formula & symmetry & case & functional & remark & result \\
\hline
TiSi$_{2}$ (titanium disilicide) & Cmcm, orthorhombic & C49 structure, axes a < c < b, in tension along [010], other stresses relaxed & PBEsol & - & true axial stress σ$_{t}$ under 1% tensile strain 1.85 GPa; true axial stress σ$_{t}$ under 2.5% tensile strain 4.38 GPa; true axial stress σ$_{t}$ under 5% tensile strain 8.04 GPa; true axial stress σ$_{t}$ under 7.5% tensile strain 11.1 GPa; true axial stress σ$_{t}$ under 10% tensile strain 13.8 GPa; true axial stress σ$_{t}$ under 12.5% tensile strain 16.3 GPa \\
(Li, Sc) co-doped layered hexagonal ZnO with 8.33% Li and 8.33% Sc on the cation sites, layers held flat & - & stress-free, one quasi-random Zn40Li4Sc4O48 cell & r2SCAN+rVV10 & not checked against measurements & a-axis lattice constant 3.423 angstrom; lattice constant c 4.444 angstrom \\
fully NH-covered TiN(111), with NH on the N sites that continue the bulk lattice & - & C atom (bonded to H and 2 C) of intact adsorbed hexafluoroacetylacetone (enol), coverage 1.08 per nm² & RPBE ΔSCF on r2SCAN+rVV10 geometries & its lab check passed, but had no case like this; an idealized termination; a bond of the surface opens & E$_{B}$(C 1s) (E$_{F}$ = 0, calibrated to one experimental line) 284.83 eV \\
the aqueous oxidation of the Si-H bond of SiH(SiH3)(OH)-H (a cluster model of silicon) by HO2⁻ & - & 3 further explicit waters, etchant at 1 mol/L, multistep oxidation & ωB97M-V/C-PCM//B3LYP-D4 & this method missed its lab check; probably too high, as this functional overestimates saddles with a long O-O bond & TS2 free energy relative to the sum of the isolated reactants (H-O forms as Si-H and O-O break with H transfer, T = 25 °C) 44.2 kJ mol⁻¹ \\
Ga-Zn-O in the amorphous phase (Ga:Zn at. ratio 1:5) & - & O atom (of a hydroxyl; neighbours Zn at 1.98 Å (which has 4 O), Zn at 2.02 Å (4 O), Zn at 2.03 Å (4 O); H at 1.008 Å; 1.01 Å from the defect) at interstitial H (charge +1; as a hydroxyl; nearest metals Zn at 2.4 Å, Zn at 2.5 Å, Zn at 2.5 Å, Zn at 2.6 Å and Zn at 2.6 Å), 1 eV broadening, energy scale calibrated to ZnO's measured peak & r2SCAN with a full core hole & not checked against measurements; a learned potential made the glass & X-ray absorption cross-section σ at O K-edge peak 1 of 2 0.94 Mb; O K-edge XAS peak cross-section (peak 2 of 2) 1.73 Mb \\
second reaction intermediate for cleavage of the Si–N bond in Si(OH)$_{3}$-NHSiH$_{3}$ (silicon nitride cluster model) by HF$_{2}$⁻ in aqueous solution & - & 1 further explicit water, etchant at 1 mol/L, associative path; at this point: adduct & ωB97M-V/SMD//B3LYP-D4 & - & Wiberg bond index (WBI) for the Si-N bond to the departing group 0.39; central Si atomic charge (IAO) 1.90 e; IAO atomic charge on the departing N atom -0.96 e; WBI(Si–F, new bond) 0.51 \\
amorphous In-Ga-Zn oxide (In:Ga:Zn = 1:3:2) & - & Zn atom (bonded to 4 O; 2.52 Å from the defect) at an O vacancy holding two H (charge +2; as one H on metal and a hydroxyl; the missing O was bonded to 2 Ga and 2 Zn; nearest metals Zn at 1.5 Å, Ga at 1.9 Å, Zn at 2.2 Å, Ga at 2.3 Å and Ga at 3.3 Å) & r2SCAN & not checked against measurements; a learned potential made the glass; without the cell's charged background, about 0.2 eV higher per unit of positive charge; with the core hole its sign may differ & initial-state Zn 1s binding energy relative to the average for zinc in the defect-free film 0.41 eV; Zn 1s BE shift (initial state only, same atom, defective minus pristine) 0.23 eV \\
polar orthorhombic (Pca21) HfO2 with La on 6.25% of the cation sites and Ta on 6.25% of the cation sites & - & (001) film at 0% biaxial strain, one quasi-random Hf28La2Ta2O64 cell, uniform polarization reversal with oxygen crossing the cation planes, through Pbcm & PBEsol & not checked against measurements & activation barrier for ferroelectric switching 155.6 meV per formula unit; ΔE(reversed − initial), same dopant site occupancy 0.0 meV per formula unit; c-axis spontaneous polarization, half the polarization change on switching 68.7 μC/cm² \\
bare, unpassivated (10$\bar{1}$0) GaN & - & surface Ga atom (bonded to 3 N, and to O of the adsorbate; 0.1 Å above the adsorbate-free surface's top heavy atom) beside reacted H2O (split into OH (on Ga) and H (on N)), coverage 1.01 per nm² & HSE06 ΔSCF on r2SCAN+rVV10 geometries & its lab check passed, but had no case like this; other products may be lower & gallium 2p3/2 core-electron binding energy shift (ΔCEBE) from the same level in the substrate 0.19 eV \\
sapphire (aluminium oxide) & - & $\mathrm{C_{Al}}$–$\mathrm{Si_{Al}}$ complex, charge +1, spin 1/2, about C3 symmetry, nucleus: O with 4 Al at 1.84 to 1.96 Å, 2.57 Å from the atom with the most spin, mean of 3 alike & PBEsol on HSE06 geometries & - & isotropic ¹⁷O HFCC -6.38 MHz; ¹⁷O dipolar hyperfine coupling T (A∥ = a$_{iso}$ + 2T) -2.78 MHz; C$_{Q}$(¹⁷O) 2.33 MHz; atomic spin population (Voronoi partitioning) 0.019 electrons \\
β-Si$_{3}$N$_{4}$(0001) substrate with 6.0 OH sites/nm² and 6.0 NH sites/nm² & - & ordered monolayer of the silanetriol C6H3F5O3Si (O-H* + R-Si(OH)3 → O-Si(OH)2R* + H2O, R = pentafluorophenyl) & rev-vdW-DF2 & this kind of calculation missed its lab check; the silanes aren't cross-linked & coverage Γ with the lowest energy per adsorbed molecule (2 or 4) 2.00 molecules/nm² \\
Si dangling bond backed by Si_2O, with added NH$_{2}$, in the interface region of Al$_{2}$O$_{3}$ on a Si(001) substrate & - & 0.6 Å into the Si from interface 2, the lower (001) face of Si against Al2O3 & r2SCAN & one site in one model; the passivant also bonds to other atoms; this method missed its lab check & N-H bond length, charge state 0 1.024 angstrom; nitrogen–hydrogen harmonic stretching wavenumber, charge state 0 3396 cm^-1; anharmonic nitrogen-hydrogen stretching wavenumber, charge 0 3247 cm^-1; harmonic N-D stretching-mode wavenumber in the 0 charge state 2482 cm^-1; anharmonic N-D LVM wavenumber, q = 0 2402 cm^-1 \\
zinc-blende ZnS & F$\bar{4}$3m, cubic & point defect $\mathrm{Al_{Zn}}$ & r2SCAN with HSE06 band edges & this method missed its lab check & maximum stable charge state, q$_{max}$ 1 e; q$_{min}$ (lowest stable charge state) 0.00 e \\
an adlayer of NiCp on Al-terminated NiAl(100) & - & 1.49 nm² cell & rev-vdW-DF2 & not checked against measurements & E$_{f}$ per adsorbate at 4.7 nm⁻² (average, referenced to Ni(s), CH$_{4}$(g) and H$_{2}$(g)) 4.71 eV \\
amorphous W$_{36}$Si$_{14}$N$_{50}$ with one W atom replaced by B & - & mean over sites & RPBE on r2SCAN geometries & not checked against measurements; a learned potential made the glass; some hops don't start from their lowest state; sites were chosen for an easy hop of the host's atom & vacancy exchange barrier with a neighboring W vacancy 1.27 eV \\
pre-reactive complex for the protonolysis reaction TiF$_{4}$ + CH$_{3}$CH$_{2}$OH → Ti(CH$_{3}$CH$_{2}$O)F$_{3}$ + HF in the gas phase & - & singlet & ωB97X-D3(BJ) & - & ΔS with respect to the free reactants at 298 K and 1 bar -142.9 J/(mol K); q$_{Hirshfeld}$ (first reactant fragment) -0.25 e \\